First-principles data

Ba$_{2}$PoTe (P4/mmm) | DFT (r2SCAN) | static permittivity: 12
CaMgSe2 (R-3m) | DFT-PBEsol | static permittivity: 14